First-principles data

When Y3GaAl3N7 (space group #8) is calculated with vdW-DF, the calculated band gap is 2.3 eV.
We ran optB88-vdW on the (311) surface of PtGe2 (space group Fm-3m) (9.0 Å film) and found that its calculated band gap is 0.0 eV. Measurements on bulk PtGe2 (Pnnm) find a band gap of 0 eV (metallic, no gap).
When the (110) surface of MnP-type PdSi (space group Pnma) (5.8 Å film) is calculated with r²SCAN+SOC, the calculated band gap is 0.0 eV. Experiment gives bulk PdSi (B31, Pnma) a band gap of 0 eV (a metal, no gap).
We ran HISS on Ca4Co3NiO4 (space group #69) and found that its calculated band gap is 0.0 eV.
When a (100) film of Ag5Al3 (about 9 Å thick ({103} on the underlying tetragonal axes), with Pd for the outermost Ag) is calculated with r2SCAN, the calculated band gap is 0.0 eV.
We ran PBEsol on a (10-11) slab of Ti2Cr2C3 (space group #166) (5.1 Å thick film) and found that its calculated band gap is 0.0 eV.
We ran PBEsol on SrHg2In2 (space group #139) and found that its calculated band gap is 0.0 eV.
We ran HISS on Cr3CN (space group #63) and found that its calculated band gap is 0.0 eV.
We ran GAM on Li2CaAg2P2 (space group R-3m) and found that its calculated band gap is 0.0 eV.
When the (100) surface of KLi2As (space group Pmmn) (8.9 Å film) is calculated with MS2, the calculated band gap is 1.2 eV.
When a (110) slab of SrFeO2Cl (space group #12) (10.8 Å thick film) is calculated with PBEsol (remark: not the ground state; doubtful: the gap is so narrow that the bands may be crossed or inverted), the calculated band gap is 0.1 eV.
We ran HSE06 on a (100) slab of Ti2PtSi2 (space group #127) (15.4 Å thick film) and found that its calculated band gap is 0.0 eV.
When a (010) slab of Cr2O3 (space group #71) (7.7 Å thick film) is calculated with HSE06 (remark: not the ground state), the calculated band gap is 2.8 eV. Experimentally, bulk Cr2O3 (R-3c) has a band gap of 3.3 eV (mostly optical).
We ran HISS+SOC on a (100) slab of PbSe2 (space group #140) (12.8 Å thick film) and found that its calculated band gap is 0.4 eV.
When Ta2Mo (space group I4/mmm) is calculated with HSE06, the calculated band gap is 0.0 eV.
When a thin film exposing the (100) face of MnAu3 (about 8 Å thick, with copper in place of the outermost gold) is calculated with HSE06, the calculated band gap is 0.0 eV.